First-principles data

## ordered In0.875Ga0.125Se0.625S0.375, Sn on the In site (site 1 of 7) in a sheet, 1 out of 14
r²SCAN+D3(BJ)-ATM results
remark: doubtful
vacuum work function: 4.5 eV

## BiSn2Ag(001) surface (Cmcm), 17.1 Å thick film
LDA results
vacuum work function: 4.3 eV

## MgTiIrGa (F-43m), (110) surface, 19.7 Å film
HSEsol+SOC results
vacuum work function: 4.0 eV

## RhMo4V5(110) surface (P4/mmm), 4.3 Å thick film
HSE12 results
vacuum work function: 4.6 eV